LDA predicts that Be3HgTe2S2 (space group Cmm2) (remark: doubtful: it includes the strain energy of another functional's geometry) has a Be3HgTe4–Be3HgS4 mixing energy (P-43m endmembers as reference) of 69.20 meV/atom.